Simulation summary

r2SCAN meta-GGA gives the (001) surface of stishovite (SiO2) [P42/mnm] (8.1 Å film) a valence band maximum below the vacuum level of 7.08 eV. In the lab, SiO2 (amorphous) shows an ionisation energy of 9.4 eV.
DFT (PBEsol) gives the (11-20) TiCrCN surface [R3m, No. 160] (5.9 Å thick film) (remark: not the ground state) an electronic density of states near the Fermi level (within about 0.2 eV) of 0.697 states/eV per atom and a largest atomic spin magnetic moment of 0.000 Bohr magnetons.
PBE+D3 gives SnSSe [C2/m, No. 12] (remark: doubtful: it includes the strain energy of another functional's geometry) a formation energy per atom of -0.41 eV per atom.
PBE+D4 gives a slab model of the (010) surface of CdAs (≈8 Å thick, As → Bi substitution at the outermost As sites) a CBM depth below vacuum of 3.75 eV.
DFT (PBEsol) predicts that the (100) AuCuAl4 surface [I422, No. 97] (12.3 Å thick film) has a mean nearest-neighbour distance of 2.543 Å, a film thickness t from the outermost nuclear positions of 10.61 Å and a shortest interatomic distance of 2.486 Å.
DFT (PBEsol) predicts that the Mg_Cu defect in CuAlSiSe4 [C2, No. 5] (1 in every 6 substituted) (remark: doubtful: it includes the strain energy of another functional's geometry) has a ΔE_sub of -2.09 eV.
r2SCAN+D3(BJ)-ATM predicts that rutile germanium(IV) oxide [P42/mnm, No. 136] has a theoretical band gap of 2.58 eV. Experimentally, it has an optical gap of 5.35 eV (rutile, direct-allowed transition).
PET-OMat-S (machine-learned potential) gives the neutral Va_C defect (site 4 of 5) in SnSi4C5 [R3m, No. 160] (40-atom host supercell, chemical potentials taken from the elemental phases) a formation energy of 2.72 eV.
DFT (PBEsol) predicts that Ta2Nb2AsP3 [Pmm2, No. 25] has an electronic density of states near the Fermi level (within about 0.4 eV) of 0.216 states/eV per atom.
PBE+D3(BJ) predicts that the neutral Hg_Al defect in HgAl2Se4 [I41/amd, No. 141] (cell size N_atoms = 28) (remark: doubtful) has a total magnetic moment per cell of 0.441 Bohr magnetons and a largest atomic spin magnetic moment of 0.100 Bohr magnetons.
optB86b-vdW gives ZnCuAl4O8 [F-43m] a net magnetization of 0.07 μ_B/atom.
r2SCAN meta-GGA predicts that a slab model of the (010) surface of AuCuSn2 (~11 Å thick ({0001} of the parent hexagonal lattice), outermost Sn replaced by Pb) has an electron work function of 4.18 eV.
r2SCAN meta-GGA predicts that the (100) zirconium silicon selenide surface [P4/nmm, No. 129] (7.2 Å thick film) has a CBM depth below vacuum of 4.65 eV.
optB88-vdW predicts that a 2D slab of BiSbSe3 [Cm, No. 8] (layer count 1) (remark: doubtful) has a CBM depth below vacuum of 5.19 eV.
PET-MAD-S 1.6 (machine-learned potential) predicts that the As_Se defect (next to 3 Nb) in NbWSe4 [P-6m2, No. 187] (1 in every 16 substituted) (remark: doubtful: it includes the strain energy of another functional's geometry) has a ΔE_sub of 1.44 eV.
RPBE predicts that the (11-20) 2H-SiGe surface (7.8 Å film with H-terminated surfaces) has a valence band maximum below the vacuum level of 4.70 eV.